| Formula | Symmetry | Case | Theory | Remark | Result |
|---|---|---|---|---|---|
| Pt(C2H4)F5 on the (111) surface of platinum | - | - | rev-vdW-DF2 | some starts fell apart, so it may be short-lived | net Bader charge on the adsorbate -0.73 e; work function change on adsorption (one adsorbate per 1.29 nm²) -0.07 eV; highest harmonic wavenumber of the adsorbate 3160 cm-1 |
| β-Si3N4 | P63/m | Tc on Si's site, charge +1, spin 1, about Cs symmetry, nucleus: Si with 4 N at 1.72 to 1.76 Å, 3.23 Å from the atom with the most spin, mean of 2 alike | PBEsol on HSE06 geometries | - | net spin on the atom (in its Voronoi cell) 0.014 electrons |
| the reaction Hf(NH3)F2* → HfF2* + NH3* on Hf/N-terminated HfN(100) | - | - | RPBE//rev-vdW-DF2 | this method puts whole depositions too far uphill | reaction energy (each species adsorbed separately) 0.23 eV |
| alpha-quartz silicon dioxide | P3_221 | pair made of an O-site vacancy and O-site S, charge -1, spin 1/2, about C1 symmetry, nucleus: S with 2 Si at 2.07 to 2.15 Å, part of the defect, 2.15 Å from the atom with the most spin | HSE06 | a lower, rearranged state exists; the isotropic part lacks core polarization | isotropic ³³S hyperfine coupling a -3.42 MHz; axial ³³S hyperfine coupling b (A∥ = a + 2b) 1.05 MHz |
| Al0.25Ga0.75N capped with SiO2 on its polar surfaces | - | N atom (bonded to 1 Al at 1.93 Å, 1 Si at 1.97 Å and 3 Ga at 1.97 to 2.31 Å; bonded to the added Si; 3.6 Å into the Al0.25Ga0.75N from the interface at the metal face (0001) of Al0.25Ga0.75N) at a Ga dangling bond (backed by three N) with Si in place of the Ga (charge +2; 1.6 Å into the Al0.25Ga0.75N from the interface at the metal face (0001) of Al0.25Ga0.75N) in a stack | r2SCAN ΔSCF on HSE06 geometries | atoms' shifts narrowly missed their lab check; one small model of the interface | core-level N 1s binding-energy shift (relative to the same atom without the defect) 1.52 eV |
| hydroxylated monoclinic HfO2(-111), with 2.3 terminal OH and 2.3 bridging OH per nm² | - | V atom (in Cl2OV; bonded to O and 2 Cl, and to 2 O of the surface) of the adsorbed product of the step O-H* + VOCl3 → O-VOCl2* + HCl, coverage 0.76 per nm² | HSE06 ΔSCF on r2SCAN+rVV10 geometries | its lab check passed, but had no case like this; its calibration, in a metal, may not carry over; the product may have lower forms; less sure, as electrons probably drifted into a level that the hole pulls down; less sure for a transition metal in a compound | core-level V 2p3/2 binding energy (from the vacuum level of the adsorbate-free surface, calibrated to one measured line) 522.54 eV |
| the reaction CHCCCHCCHO* → CHCCCHCCO* + H* on Ir(100) | - | - | harmonic transition-state theory on optB88-vdW//rev-vdW-DF2 | the same calculation in rev-vdW-DF2 missed its lab check on barriers | log10 of the forward rate constant in s⁻¹ (200 °C) 7.9; log10 of the forward rate constant in s⁻¹ (300 °C) 9.0; log10 of the forward rate constant in s⁻¹ (400 °C) 9.7; log10 of the backward rate constant in s⁻¹ (300 °C, per site at unit coverages) 6.4 |
| wurtzite AlN with 18.8% Be on the cation sublattice compensated by V_N on 6.25% of N sites | - | zero external stress, random alloy modelled by one Al39Be9N45 SQS | HSE06 on r2SCAN+rVV10 geometries | this method missed its lab check | computed band gap (counting any defect levels) 3.33 eV |
| hydroxylated wurtzite ZnO(0001), with 5.6 bridging OH per nm² | - | C atom (bonded to 3 H and N; C-N 1.47 Å; one of 2 alike) of intact adsorbed HfCp(NMe2)3, coverage 0.92 per nm² | PBEsol ΔSCF on r2SCAN+rVV10 geometries | its lab check passed, but had no case like this; the slab has an unscreened polarization field; partly dissociated, with a bond stretched by over 18%; the slab's own field lowers the top's lines by roughly 0.2 eV against the substrate's; a bond of the surface opens | core-level C 1s binding energy (from the vacuum level of the adsorbate-free surface, calibrated to one measured line) 288.23 eV |
| SiO2/Si0.75Ge0.25(110) strained to Si | - | Si atom (bonded to 4 Si at 2.35 to 2.42 Å; 1.3 Å from the defect's centre; 0.5 Å into the Si0.75Ge0.25 from the interface) at an O vacancy (charge 0; 0.6 Å into the amorphous SiO2 from the interface) in a stack | HSE06 ΔSCF | atoms' shifts narrowly missed their lab check; one small model of the interface; the frozen core made Si's shifts 12% too large in test molecules | core-level Si 2p binding-energy shift (relative to the same atom without the defect) -0.65 eV |
| the transition state in the aqueous cleavage of the Ge-Si bond of Ge(OH)-Si at a corner of a ten-atom cage cut from silicon and capped with H, as on a (111) face, with Si elsewhere (a cluster model of SiGe) by HF | - | 3 further explicit waters, etchant at 1 mol/L, direct path with no adduct; at this point: Ge-F forms, Ge-Si breaks and 4 H transfers | B3LYP-D4/C-PCM | - | Ge-Si distance (bond to the leaving group) 3.915 Å; magnitude of the imaginary frequency 89 cm-1; Ge-F distance (forming bond) 1.817 Å; angle between the forming bond and the bond to the leaving group 147 degrees |
| amorphous indium zinc oxide with an atomic In:Zn ratio of 5:1 | - | O atom (bonded to 3 In at 2.09 to 2.13 Å) (the higher in coupling of 2 such), melt-quench model no. 6, without defects | r2SCAN with semicore states | such values missed their lab check; a learned potential made the glass | quadrupole coupling C_Q of ¹⁷O 5.56 MHz |
| amorphous phase of La2O3 | - | reaction La-O + CH3OH → La-OCH3 + H-O of one molecule with one La-O bond, site: one bond selected for low TS energy, length: 2.36 Å, attacked La neighbours: 6 O, leaving O neighbours: 4 La, angles to the bond at O: 98°, 102°, 103° | rev-vdW-DF2 on r2SCAN+rVV10 geometries | the same calculation in r2SCAN+rVV10 missed its lab check on reaction energies; a learned potential made the glass; other bonds change too; the search is unsure in glasses with a metal; the molecule falls apart with no barrier; the attacked bond doesn't fully break | reaction energy (from the free gas and the empty glass, negative if favourable) -0.73 eV |
| 2H-MoTe2 (P63/mmc) with Hf on 4.17% of the Mo sites (5.4×10²⁰ cm⁻³) | - | bulk layered crystal, periodic array of neutral dopants, at the undoped r2SCAN+rVV10 lattice, site symmetry mm2, no spin-orbit coupling | TASK on r2SCAN+rVV10 geometries | not checked against measurements; another form is close in energy, and other methods may prefer it | shift on doping of the lowest level into which the valence band edge splits (minority spin) -0.286 eV; spectral weight of the lowest level into which the valence band edge splits (minority spin) 20 %; shift on doping of the second-lowest level into which the valence band edge splits (minority spin) -0.134 eV; spectral weight of the second-lowest level into which the valence band edge splits (minority spin) 8 %; shift on doping of the third-lowest level into which the valence band edge splits (minority spin) 0.047 eV; spectral weight of the third-lowest level into which the valence band edge splits (minority spin) 37 % |
| Hf segregated at the Σ3 (112)[1-10] symmetric tilt grain boundary in fcc Rh | - | solute coverage of one atom per 0.71 nm² | RPBE | the same calculation in r2SCAN missed its lab check | segregation energy from a substitutional site in bulk Rh (negative if bound) (most stable site) -0.23 eV |
| gaseous Ti(allyl)Cl3 | - | name: (allyl)trichlorotitanium | G0W0@ωB97X-D3(BJ)//ωB97X-D3(BJ) | not checked against measurements | binding energy of occupied level 1 (counted from the highest, with levels of like energy grouped) 9.3 eV; binding energy of occupied level 2 (counted from the highest, with levels of like energy grouped) 11.1 eV; binding energy of occupied level 3 (counted from the highest, with levels of like energy grouped) 11.6 eV; binding energy of occupied level 4 (counted from the highest, with levels of like energy grouped) 11.9 eV; binding energy of occupied level 5 (counted from the highest, with levels of like energy grouped) 12.3 eV; binding energy of occupied level 6 (counted from the highest, with levels of like energy grouped) 12.5 eV |